N on O's site in amorphous In-Ga-Zn oxide (In:Ga:Zn = 4:2:3), at an O site originally bonded to Zn at 1.90 Å, In at 2.05 Å, In at 2.19 Å; r2SCAN meta-GGA (remark: a learned potential made the glass; not checked against measurements, and a related check on crystals missed; a single hole may be bound too weakly; one site in one model; may include the glass's own relaxation); effective correlation energy U_eff -0.05 eV
O interstitial in amorphous In-Ga-O (In:Ga = 2:1), peroxo site, q = 0 geometry: d(O–Ga) = 1.98 Å, d(O–In) = 2.26 Å, d(O′–In) = 2.22 and 2.24 Å, EF = EC, vs. ½O2; r2SCAN meta-GGA (remark: a learned potential made the glass; not checked against measurements, and a related check on crystals missed; one site in one model); formation energy at charge 0 0.69 eV; formation energy at charge -2 -0.49 eV
β-silicon nitride, antimony substituting for silicon (SbSi), charge 0, spin 1/2, about Cs symmetry, nucleus: N with 3 Si at 1.71 to 1.74 Å, 4.54 Å from the atom with the most spin, mean of 2 alike; HSE06 hybrid DFT (remark: this charge is never the stable one); PAW-sphere p spin population of the atom 0.004 electrons
amorphous InGaZnO_x (In/Ga/Zn molar ratio 3/1/2), In atom (neighbours O at 2.03, 2.05, 2.17, 2.19 and 2.43 Å; H at 2.31 Å; nearest metal Zn at 2.91 Å; 2.31 Å from the defect) at interstitial H (charge 0; as H on metal; nearest metals Zn at 1.8 Å, In at 2.3 Å, In at 2.8 Å, Zn at 3.0 Å and Ga at 3.1 Å); LAK on r²SCAN geometries (remark: a learned potential made the glass; the structure isn't a minimum in HSE06; this form is never the stable one in HSE06); spin-up minus spin-down s-electron count in the atomic PAW sphere -0.005 electrons; atomic p spin population (PAW sphere) -0.002 electrons; atomic d spin population ρd within the PAW radius 0.006 electrons
decomposition of the HI adsorbate to H and I adatoms on mixed Al/Ni-terminated NiAl(110); harmonic transition-state theory on RPBE//rev-vdW-DF2 (remark: no saddle, as the path falls straight to the products); log10 k_fwd (s⁻¹) at 200 °C 11.9; log10 k_fwd (s⁻¹) at 300 °C 12.0; log10 k_fwd (s⁻¹) at 400 °C 12.0; common logarithm of the rate constant of the back reaction in s⁻¹ per site, at 300 °C and unit coverages 2.1; reactive sticking coefficient at 300 °C (log10) -2.3
wurtzite ZnO in P63mc, vacancy of O next to a vacancy of O, net spin 1 μB at charge +1 and 0 μB at charge 0; HISS (remark: one charge is never the lowest (negative U); the pair isn't bound at some charges; this method missed its lab check); (+1/0) donor level above the valence band 2.23 eV; (+1/0) donor level below the conduction band 1.24 eV
A-lanthanum oxide, oxygen self-interstitial paired with aluminum substituting for lanthanum (O_i–Al_La), most stable configuration of each charge state; HSE06 hybrid DFT (remark: the supercell may bias an open shell's anisotropy; not checked against measurements); lowest principal value of the elastic dipole tensor for q = +1, EF = E_VBM (positive = expansive) -8.9 eV; middle eigenvalue of the elastic dipole tensor, charge state +1, EF at the valence band maximum (positive for lattice expansion) -1.8 eV; highest elastic dipole principal value for the defect with charge +1, Fermi level at the top of the valence band (expansion positive) 7.7 eV
LaOBr → LaBr + O (gas phase); B2GP-PLYP-D3(BJ)//ωB97X-D3(BJ) (remark: not checked against measurements; a ground state's spin is unsure); bond strength (BDE, 0 K) 7.61 eV
Si in fcc Cu: grain-boundary diffusion, Σ9 (221)[1-10] symmetric tilt; RPBE (remark: the same calculation in r2SCAN missed its lab check); Em(Si_Cu–V_Cu) along [1-10] 0.51 eV; Em(Si_Cu–V_Cu) along [11-4] 0.80 eV; migration activation energy Em of interstitial(cy) Si parallel to [1-10] 0.47 eV; migration activation energy Em of interstitial(cy) Si parallel to [11-4] 0.67 eV
single silver atom on the (110) face of tantalum; transition-state theory on PBEsol with r²SCAN+rVV10's prefactor (remark: the same calculation in r2SCAN+rVV10 missed its lab check on barriers); adatom hop rate per path along the easy diffusion direction at 25 °C 9.6e+06 s⁻¹; adatom hop rate per path along the easy diffusion direction at 100 °C 9.8e+07 s⁻¹; adatom hop rate per path along the easy diffusion direction at 250 °C 1.4e+09 s⁻¹; adatom hop rate per path along the easy diffusion direction at 400 °C 6e+09 s⁻¹
freestanding (010)-oriented film of θ-phase Al2O3 (C2/m, 7 cation layers thick), indexing cell: 11.8 × 2.9 × 5.6 Å, adsorbates: none; r²SCAN+rVV10 (remark: the same calculation in HSE06 missed its lab check; it may have no barrier to the lower form; only metastable; the k-mesh can miss a band edge); IP (bulk VBM, average of both sides) 8.21 eV
reaction MoO2Br2* + B* → MoO2Br* + BBr* on the Mo(111) surface; rev-vdW-DF2 (remark: this method missed its lab check; only an estimate, as no saddle converged; a reactant or product has no intact minimum); activation energy relative to the separately adsorbed reactants 0.90 eV
isolated C⁰–W⁰ atom pair, state: lowest found, ratio: interaction energy / unscreened nuclear repulsion energy; scalar-relativistic r²SCAN (remark: not checked against measurements; lacks spin-orbit coupling, which matters here); screening function χ at an internuclear separation of 1.4 Å -0.000329; screening function χ at an internuclear separation of 1.5 Å -0.000875
wet-etch step in which aqueous OH⁻ breaks the In-N bond of the InN cluster model InCl2(H2O)-NH2, 3 more waters included explicitly, 1 mol dm⁻³ etchant, proceeds by hydrolysis; r²SCAN-D4/SMD//B3LYP-D4 (remark: this method missed its lab check; includes the metal's uptake of water; the metal may hold too few waters); reactant-complex free energy at 25 °C, referenced to the free reactants -44.3 kJ/mol; ΔG‡ (In–N cleavage, 25 °C, vs. separated reactants) -2.1 kJ/mol; relative free energy of the product complex (PC) at 25 °C, with the sum of the isolated reactants set to zero -9.4 kJ/mol
hexagonal intermetallic Li2Pt in #191, DFT-r2SCAN optimised crystal structure; HSE06 hybrid DFT (remark: the lattice has imaginary phonons at 295 K in one or more functionals); Fermi velocity averaged over the Fermi surface 11.0 ×10⁵ m/s
the gas-phase dissociative ionization e⁻ + MoOCl(NEtMe) → MoO(NEtMe) + Cl⁺ + 2 e⁻; r²SCAN-D4//ωB97X-D3(BJ) (remark: not checked against measurements; a ground state's spin is unsure); thermochemical reaction threshold ΔE(0 K) 17.48 eV
BaTiO3 perovskite with 2 Nb on Ti sites and 1 barium vacancy per 8 f.u., zero-stress geometry with Cm symmetry, lowest-energy atomic arrangement found, axes chosen so that apc ≤ bpc ≤ cpc; r²SCAN+rVV10 (remark: this method missed its lab check; the cell is polar, so this may be a frozen ferroelectric's response); soft-mode frequency ωs in the a direction 210 cm⁻¹; soft-mode wavenumber along b 210 cm⁻¹; c-axis soft-mode frequency 84 cm⁻¹; fraction of the a-axis ionic permittivity due to the soft mode 0.15; b-axis soft-mode contribution normalized to the b-axis ionic dielectric constant 0.15; soft-mode share of the c-axis lattice permittivity 0.80
pristine C54 TiSi2(001), surface Si atom (bonded to 4 Ti and Si, and to Ga of the adsorbate; level with the adsorbate-free surface's top heavy atom) beside intact adsorbed GaEt3, adsorbed at an areal density of 0.64/nm²; r²SCAN on r²SCAN+rVV10 geometries (remark: the thin slab distorts; the surface is metastable, as it has a lower form; at best metastable, as a reacted form is lower); ground-state Bader charge of Si -0.62 e; atoms-in-molecules (AIM) charge on Si with the core vacancy present and its charge counted -1.10 e
amorphous Ga-Zn oxide (Ga:Zn = 5:1), Ga atom (bonded to 5 O; 2.67 Å from the defect) at an O vacancy holding one H (charge -1; as H on metal; the missing O was bonded to 3 Ga; nearest metals Ga at 1.5 Å, Ga at 1.7 Å, Ga at 2.1 Å, Ga at 3.2 Å and Ga at 3.4 Å); HSE06 on r²SCAN geometries (remark: such values missed their lab check; a learned potential made the glass; metals trap two of the electrons, and in HSE06 such forms are almost never as stable as charge +1); ⁷¹Ga quadrupole coupling constant (C_Q) 13.3 MHz
one Sr atom on free-standing pristine monolayer GaS; HSE06+rVV10 on r²SCAN+rVV10 geometries (remark: the same calculation in r2SCAN+rVV10 missed its lab check); −ΔE_ads at the most stable site, relative to the free atom 1.61 eV; transition-state energy relative to the isolated atom, for passage through the sheet 1.57 eV
amorphous InGaZnO_x (In/Ga/Zn molar ratio 2/2/1), Ga atom (with a share of the trapped electrons; neighbours O at 1.95, 2.03 and 2.03 Å; nearest metal Zn at 2.50 Å; 2.89 Å from the defect) at interstitial H (charge -1; as a hydroxyl; nearest metals Zn at 2.5 Å, In at 2.7 Å, In at 2.8 Å, Ga at 2.9 Å and Zn at 2.9 Å); r2SCAN meta-GGA (remark: not checked against measurements; a learned potential made the glass; it may ionize in a larger cell; metals trap two of the electrons, and in HSE06 such forms are almost never as stable as charge +1; includes a lasting rearrangement of the glass; without the cell's charged background, about 0.2 eV higher per unit of positive charge; with the core hole its sign may differ); Ga 1s binding energy shift without final-state effects, relative to the Ga average in the defect-free film 0.03 eV; ΔEB(Ga 1s, initial state) with respect to the same site in the defect-free cell 0.14 eV
interstitial H near the interface of nitrided SiO2 on 4H-SiC(11-20), 3.8 Å deep in the amorphous SiO2 measured from interface #2, number of bonds: 1 to N for charge +1 e, 1 to Si for charge -1 e; HISS (remark: one site in one model; one charge is only metastable; its depth differs with its charge; the same calculation in HSE06 missed its lab check); +1/0 CTL referenced to the 4H-SiC VBM 4.06 eV
gas-phase reaction MoF5(NEtMe) → MoF5 + NEtMe; ωB97M(2)//PBE0-D3(BJ) (remark: not checked against measurements); bond dissociation enthalpy (BDE) at 298 K 218.0 kJ/mol
Si-N cleavage reaction in the SiN_x wet etch by aqueous H2SO4 (model cluster Si(NH2)2F-NHSiH3), 1 M pre-complexed etchant, +3 explicit H2O, associative route, alternative to the lowest route found; r²SCAN-D4/SMD//B3LYP-D4 (remark: this method missed its lab check; ωB97M-V's Si-N barriers are far below those from measured etch rates); activation free energy at 25 °C (largest rise from the reactants or any earlier minimum) 39.4 kJ/mol
aqueous cleavage of the Si-Ge bond of Si(OSiH3)2(GeH3)-GeH3 (a cluster model of SiGe under its native oxide) by HF, associative attack at 1 molar etchant, with 3 more water molecules included explicitly; ωB97M-V/SMD//B3LYP-D4 (remark: this method missed its lab check); electronic energy of the post-reaction complex with respect to the separated reactants -132.0 kJ/mol
threefold-coordinated Si with two O and one Si neighbours and an unpaired dangling bond, near the SiO2/Si(110) interface, 1.4 Å into the amorphous SiO2 from interface 1, total charge 0, reaction: Si• + HCl → Si-Cl + H; r²SCAN+rVV10 + transition-state theory with a kT/h prefactor (remark: one path at one site in one model; not checked against measurements); common logarithm of the forward rate coefficient in s⁻¹, with zero-point correction, at 125 °C 6.9; common logarithm of the forward rate coefficient in s⁻¹, with zero-point correction, at 400 °C 9.6; base-10 logarithm of the reverse rate constant (s⁻¹) including zero-point energy at 125 °C 4.5; base-10 logarithm of the reverse rate constant (s⁻¹) including zero-point energy at 400 °C 8.2
isolated slab with 8 metal-atom layers built from bulk non-polar Pbcn HfO2 in the (010) orientation, indexing cell: 4.9 × 5.7 × 5.2 Å, adsorbates: none; r²SCAN+rVV10 (remark: not checked against measurements); average bond length in cation layer 1 from the surface (averaged over both surfaces) 2.037 Å; average bond length in cation layer 2 from the surface (averaged over both surfaces) 2.080 Å; average bond length in cation layer 3 from the surface (averaged over both surfaces) 2.081 Å; average bond length in cation layer 4 from the surface (averaged over both surfaces) 2.081 Å
amorphous InGaZnO4 (cooled at 270 K/ps), O atom (neighbours Ga at 1.90 Å (which has 3 O), Zn at 1.98 Å (4 O), Zn at 2.02 Å (4 O), In at 2.15 Å (5 O); 2.28 Å from the defect) at an O vacancy (charge +1; the missing O was bonded to 1 In and 2 Ga; nearest metals Ga at 1.5 Å, Ga at 1.7 Å, In at 2.4 Å, In at 3.4 Å and In at 3.7 Å); HSE06 on r²SCAN geometries (remark: not checked against measurements; a learned potential made the glass; this form is never the stable one in HSE06); Fermi contact coupling A_iso of ¹⁷O -54.1 MHz; smallest-magnitude principal component of the oxygen-17 hyperfine interaction -40.4 MHz; principal value of A(¹⁷O) with the second-largest magnitude -40.8 MHz; principal ¹⁷O HFCC (largest in magnitude) -81.1 MHz
Si(100)-(2×1), with one Cl on each dimer atom, etch step (*Ge)(*Si)(*SiCl)SiCl + HCl(g) → (*Ge)(*SiCl)SiCl2 + *SiH (HCl breaking the Si-Si back bond; Ge in place of one of the site's Si neighbours), 1.18 nm² cell; transition-state theory on HSE06-D3(BJ)//r²SCAN+rVV10 (remark: r2SCAN+rVV10 missed its lab check on barriers; a higher saddle may lie on the way); common logarithm of the rate in s⁻¹ per empty site for crossing the barrier from the gas at 1 Torr and 25 °C -23.2; common logarithm of the rate in s⁻¹ per empty site for crossing the barrier from the gas at 1 Torr and 250 °C -12.0; common logarithm of the rate in s⁻¹ per empty site for crossing the barrier from the gas at 1 Torr and 600 °C -5.9; log10 of the forward rate constant (s⁻¹) at 25 °C, starting from the adsorbed reactant -17.6; log10 of the forward rate constant (s⁻¹) at 250 °C, starting from the adsorbed reactant -5.5
CO on the Ge(100)-(2×1):H surface, one H on every dimer atom, molecularly adsorbed at 0.78 per nm²; ωB97M-V//r²SCAN+rVV10 (remark: not checked against measurements); adsorption energy (negative if bound) -0.20 eV
zircon-type hafnium silicate, diffusion of interstitial gallium, path: the lowest for long-range travel along one line, charge +1; DFT (PBEsol) (remark: not checked against measurements); barrier height for migration 0.06 eV; migration volume (positive if pressure raises the barrier) 1.1 Å^3; strain derivative of the migration barrier for biaxial strain in the (001) plane (tensile positive) -34 meV/%; strain derivative of the migration barrier for uniaxial stress along [100] (tensile strain positive) -16 meV/%
amorphous In-Ga-Zn oxide (In:Ga:Zn = 1:1:4), Ga atom (bonded to 4 O at 1.82 to 1.87 Å) (the 2nd highest in coupling of 3 such), defect-free, quenched sample 2; r²SCAN with semicore states (remark: such values missed their lab check; a learned potential made the glass); ⁷¹Ga quadrupole coupling constant (C_Q) 17.3 MHz